First-principles data

With binary-encounter-Bethe (BEB) theory on G0W0 levels//ωB97X-D3(BJ), we obtain for gaseous GaCl2(iPr-amd) (name: dichloro(N,N'-diisopropylacetamidinato)gallium) (remark: not checked against measurements) an electron energy at the peak of the ionization cross section of 74 eV. With binary-encounter-Bethe (BEB) theory on G0W0 levels//ωB97X-D3(BJ), we obtain for gaseous As(NHMe)3 (name: tris(methylamino)arsine) (remark: not checked against measurements) an electron energy at the peak of the ionization cross section of 72 eV. With binary-encounter-Bethe (BEB) theory on G0W0 levels//ωB97X-D3(BJ), we obtain for gaseous Bi(OH)3 (name: trihydroxobismuth) (remark: not checked against measurements) an electron energy at the peak of the ionization cross section of 82 eV. Calculations on gaseous SiMe3(iBu) (name: isobutyltrimethylsilane) with binary-encounter-Bethe (BEB) theory on G0W0 levels//ωB97X-D3(BJ) (remark: not checked against measurements) yield an electron energy at the peak of the ionization cross section of 70 eV. Calculations on gaseous SiCl2(NMe2)2 (name: dichlorobis(dimethylamino)silane) with binary-encounter-Bethe (BEB) theory on G0W0 levels//ωB97X-D3(BJ) (remark: not checked against measurements) yield an electron energy at the peak of the ionization cross section of 72 eV. With binary-encounter-Bethe (BEB) theory on G0W0 levels//ωB97X-D3(BJ), we obtain for gaseous GeCl(OEt) (name: chloro(ethoxo)germanium) (remark: not checked against measurements) an electron energy at the peak of the ionization cross section of 71 eV. With binary-encounter-Bethe (BEB) theory on G0W0 levels//ωB97X-D3(BJ), we obtain for gaseous GaCp (name: (cyclopentadienyl)gallium) (remark: not checked against measurements) an electron energy at the peak of the ionization cross section of 70 eV. Calculations on gaseous In(allyl)3 (name: tris(allyl)indium) with binary-encounter-Bethe (BEB) theory on G0W0 levels//ωB97X-D3(BJ) (remark: not checked against measurements) yield an electron energy at the peak of the ionization cross section of 70 eV. Calculations on gaseous HCHO (name: formaldehyde) with binary-encounter-Bethe (BEB) theory on G0W0 levels//ωB97X-D3(BJ) (remark: not checked against measurements) yield an electron energy at the peak of the ionization cross section of 88 eV. With binary-encounter-Bethe (BEB) theory on G0W0 levels//ωB97X-D3(BJ), we obtain for gaseous CH2ClBr (name: bromochloromethane) (remark: not checked against measurements) an electron energy at the peak of the ionization cross section of 66 eV. With binary-encounter-Bethe (BEB) theory on G0W0 levels//ωB97X-D3(BJ), we obtain for gaseous CHF2Cl (name: chlorodifluoromethane) (remark: not checked against measurements) an electron energy at the peak of the ionization cross section of 94 eV. Calculations on gaseous CO2 (name: carbon dioxide) with binary-encounter-Bethe (BEB) theory on G0W0 levels//ωB97X-D3(BJ) (remark: not checked against measurements) yield an electron energy at the peak of the ionization cross section of 102 eV. With binary-encounter-Bethe (BEB) theory on G0W0 levels//ωB97X-D3(BJ), we obtain for gaseous AlCl3(SMe2) (name: trichloro(dimethyl sulfide)aluminium) (remark: not checked against measurements) an electron energy at the peak of the ionization cross section of 68 eV. With binary-encounter-Bethe (BEB) theory on G0W0 levels//ωB97X-D3(BJ), we obtain for gaseous Al(allyl)3 (name: tris(allyl)aluminium) (remark: not checked against measurements) an electron energy at the peak of the ionization cross section of 68 eV.